crystal; space group; method; remark; result
TaRu5; Cmmm; r²SCAN; -; "absorption of a small sphere in water (400 to 700 nm) 7.2 μm²/μm³; absorption of a small sphere in water (700 to 1350 nm) 2.7 μm²/μm³"
Pt5RuSc6; Cmmm; r²SCAN; -; "plasma frequency 5.88 eV; rms Fermi velocity 6.60 ×10⁵ m/s; resistivity times mean free path 9.88 ×10⁻¹⁶ Ω m²; lowest plasma frequency 5.22 eV; highest plasma frequency 6.22 eV; resistivity times mean free path along best axis 8.94 ×10⁻¹⁶ Ω m²"
Ba4N2HI; R-3m; r2SCAN+rVV10; -; volume 27.3 Å³ per atom
PtBaAs2; P2/m; r2SCAN+rVV10; -; states at the Fermi level 0.11 per eV per atom
RhRbIO6; P312; r2SCAN shifted to the HSE06 gap; -; "refractive index at long wavelengths 2.05; electronic permittivity 4.20; refractive index at 589 nm 2.39; birefringence at long wavelengths 0.328; birefringence at 589 nm 1.118; onset of direct absorption at 1 per μm 1.89 eV"
SrIrIn4; Cmcm; r²SCAN; -; states at the Fermi level 0.43 per eV per atom
V5O9B; Cmc21; HSE; -; sizes of the largest moments within atomic spheres (V) 1.52 μB
SrFeOS; P21/m; r²SCAN; -; mean spins with what they induce (Fe) 4 μB
AgMnSc2; P4/mmm; r²SCAN; -; magnetic moment 0.82 μB per atom
TiTa5Nb2; I4/mmm; r²SCAN; -; "field gradient Vzz (Nb) 2.08 ×10²¹ V/m²; field gradient's asymmetry (Nb) 0.25; quadrupole coupling size (Nb) 16.1 MHz; highest NQR line (Nb) 2.67 MHz"
FeP4O11; P21/c; r2SCAN+U; -; electron effective mass 0.69 electron masses
DyNaS2; R-3m; r²SCAN; -; "electrons per atom (filled shells, Dy 5d) 1.8; electrons per atom (filled shells, S 3p) 4.9; band centre from the valence band top (filled shells, S 3p) -1.54 eV"
NbNa3F7; Cm; r²SCAN; -; "mean Bader charge (Na) 0.91 e; mean Bader charge (Nb) 2.71 e; mean Bader charge (F) -0.78 e"
Al4Rh5Sc; P4/mmm; r²SCAN; -; "unscreened plasma energy of free electrons 3.95 eV; least unscreened plasma energy over polarisations 3.72 eV; lowest plasmon 19.06 eV; sunlight absorbed by an opaque piece 47 %; daylight through a 10 nm film 32 %; width of hyperbolic range 0.00 eV"
Zr6C4Sb; Cmcm; r²SCAN; -; "electrons per atom (filled shells, Zr 4d) 2.9; electrons per atom (filled shells, C 2p) 3.3; band centre from the Fermi level (filled shells, C 2p) -3.01 eV; electrons per atom (filled shells, Sb 5s) 1.5; band centre from the Fermi level (filled shells, Sb 5s) -10.38 eV; electrons per atom (filled shells, Sb 5p) 3.7"
GaCaSrGe; Amm2; r²SCAN; -; "reflectance (450 nm) 45 %; reflectance (550 nm) 44 %; reflectance (633 nm) 47 %; reflectance (650 nm) 46 %"
ScCsP2Se4S3; C2; r2SCAN+rVV10; -; volume 27.6 Å³ per atom
Mg7Ga; I4/mmm; r²SCAN; -; "mean Bader charge (Mg) 0.51 e; mean Bader charge (Ga) -3.59 e"
Zn2CdK2O4; C2/m; HSE; -; calculated band gap 2.58 eV
SnMg5Y6; Cmmm; r²SCAN; -; "plasma frequency 2.66 eV; rms Fermi velocity 2.86 ×10⁵ m/s; resistivity times mean free path 21.3 ×10⁻¹⁶ Ω m²; lowest plasma frequency 2.30 eV; highest plasma frequency 3.08 eV; resistivity times mean free path along best axis 16.8 ×10⁻¹⁶ Ω m²"
SrZnZr2N4; Cmcm; r²SCAN; -; "elastic constant (C11) 375 GPa; elastic constant (C12) 76.1 GPa; elastic constant (C13) 78.0 GPa; elastic constant (C22) 336 GPa; elastic constant (C23) 85.9 GPa; elastic constant (C33) 309 GPa"
Al2IrTi3C; Fd-3m; r²SCAN; -; "elastic constant (C11) 339 GPa; elastic constant (C12) 115 GPa; elastic constant (C44) 119 GPa"
Tl2MgC2O6; R-3; r2SCAN+rVV10; -; electron effective mass 0.73 electron masses
AlFe5Sc2B2; P4/mbm; r²SCAN; -; "resistivity times mean free path along worst axis 24.8 ×10⁻¹⁶ Ω m²; spin polarisation of current 45 %"
Cr2CdSe3S; Imm2; HSE; -; calculated band gap 1.33 eV
K3CmBr6; P21/c; r2SCAN+rVV10; -; "electrons per atom (filled shells, K 3p) 6.0; band centre from the valence band top (filled shells, K 3p) -11.92 eV; electrons per atom (filled shells, Cm 6d) 1.8; electrons per atom (filled shells, Cm 5f) 7.1; band centre from the valence band top (filled shells, Cm 5f) -1.68 eV; electrons per atom (filled shells, Br 4p) 5.6"
Ga2CoMn3V2; R3m; r²SCAN; -; "resistivity times mean free path along worst axis 25.0 ×10⁻¹⁶ Ω m²; spin polarisation of current 75 %"
Rb5Nb2S4Br9; Immm; r2SCAN+SOC; -; r2SCAN gap with the coupling 1.93 eV
Pd7GaP2; I4/mmm; r²SCAN; -; "nearest neighbours (Pd–P) 2.37 Å; nearest neighbours (Pd–Ga) 2.78 Å"
PrPmIn2Te4; P2/m; HSE; 4f levels left out; calculated band gap 0.08 eV
PtPdCaSr; Amm2; r²SCAN; -; "mean Bader basin volume (Sr) 19.4 Å³; mean Bader basin volume (Ca) 14.8 Å³; mean Bader basin volume (Pd) 30.8 Å³; mean Bader basin volume (Pt) 34.3 Å³"
Cu4Ni5; I4/mmm; r²SCAN; -; "shear modulus 76.8 GPa; Young's modulus 204 GPa; Poisson ratio 0.32; density 9.30 g/cm³; hydrostatic bulk modulus 194 GPa; universal anisotropy index 1.4"